Simulation summary

formula  space group  case  theory  average outward movement of the atoms coordinating the defect site [Å]  max. displacement of host atoms [Å]
Sr3ZrFe2O9  P-3m1  neutral missing O atom (next to 1 Fe and 1 Zr), 45-atom supercell  DFT (r2SCAN)  0.060  0.518
ZrSnS2Te2  Cm  neutral antisite Sn on the Te sublattice (site 1 of 3), 24-atom supercell  DFT (r2SCAN)  0.066  0.847
Ru5Rh7  P2/m  neutral Ru vacancy (next to 6 Rh and 6 Ru), 24-atom cell  DFT (r2SCAN)  -0.034  0.046
Ag5Cu  P4/mmm  neutral missing Cu atom, 24-atom supercell  DFT (r2SCAN)  -0.037  0.059